Within ωB97M-V//ωB97X-D3(BJ), the gas-phase dissociative ionization e⁻ + InHMe2 → InHMe⁺ + CH3 + 2 e⁻ (remark: not checked against measurements) is found to have a thermochemical threshold energy at 0 K of 8.96 eV.